DFT results

When a C atom (in C4H13N2Si; bonded to 3 H and N; one of 4 alike) of the adsorbed product of the step O-H* + SiH(NMe2)3 → O-SiH(NMe2)2* + HNMe2 on hydroxylated monoclinic HfO2(-111), with 2.3 terminal OH, 2.3 bridging OH and 2.3 H2O per nm² (coverage 0.76 per nm²) is calculated with r2SCAN+rVV10 (remark: the product may have lower forms), the smallest bonded C–H distance is 1.09 Å, the max. C-H bond distance is 1.10 Å, the length of the C–N bond is 1.48 Å and the Δz above the uppermost heavy atom of the adsorbate-free surface is 1.2 Å.

When the band of the Si-Cl stretch of Cl bonded to Si (one mode per cell) at the reacting site before the step Cl* + H* → HCl(g) (at neighbouring atoms of two dimers in one row (Si-Cl and C-H)) on slab of Si(001) with an otherwise unterminated 2×1 surface (simulation cell of 2.4 nm²) is calculated with r2SCAN+rVV10 (remark: not checked against measurements), the per-cell infrared absorption intensity for light polarized normal to the surface is 29 km/mol.

When tetragonal HfO₂:Al,P (P42/nmc, 3.12% Al and 3.12% P relative to all cations) (zero stress, one Hf₃₀AlPO₆₄ special quasirandom structure (SQS)) is calculated with LDA (remark: not checked against measurements; the tetragonal cell is distorted, and is tetragonal only on average), the calculated energy band gap (counting any defect levels) is 4.31 eV.

We ran r2SCAN+rVV10 on a surface Al atom (bonded to 6 Al, and to N of the adsorbate; 0.7 Å above the adsorbate-free surface's top heavy atom) beside the adsorbed product of the step SiH3(NiPr2) → SiH3* + NiPr2* on clean Al(111) surface (at a coverage of 0.91/nm²) (remark: the product may have lower forms) and found that its d_min(Al–Al) is 2.88 Å, its max. Al-Al bond distance is 2.94 Å and its d(Al–N_ads) is 1.84 Å.

When the elementary step MoF₆* → MoF₅* + F* on Mo₃Si(110) (Si termination) with CH₃ pre-adsorbed at 5.9 per nm² (A = 1.35 nm²) is calculated with rev-vdW-DF2 (remark: this method missed its lab check on clean surfaces' barriers; the layer rearranges into a higher form than its reference, and a lower one may exist; any barrier to entering the layer is left out; DFT didn't follow the whole path), the TS energy vs. gas-phase reactant is -1.10 eV.

When an adatom of Fe on free-standing monolayer h-BN is calculated with HSE06 (remark: not checked against measurements), the binding energy of the free neutral atom to the sheet (positive if bound) is 0.02 eV.

We ran r2SCAN on an O atom (neighbours Ga at 1.92 Å (which has 5 O), In at 2.13 Å (6 O), In at 2.14 Å (6 O), In at 2.38 Å (6 O)) in non-crystalline In-Ga oxide of metal composition In:Ga = 1:2 (non-defective cell, melt-quench realization 3) (remark: not checked against measurements; a learned potential made the glass) and found that its initial-state ΔBE(O 1s) vs. the O mean in the defect-free film is -0.30 eV.

When an O vacancy with 2 H atoms added near the interface between amorphous HfO₂ and monolayer WS₂ (1.1 angstroms inside the HfO₂ (amorphous) from interface 1) is calculated with HSE06+D3(BJ) (remark: one site in one model), the total spin magnetic moment (q = +1) is 1 Bohr magnetons and the maximum Hirshfeld spin moment on a single atom (Hf), charge state +1 is 0.26 Bohr magnetons.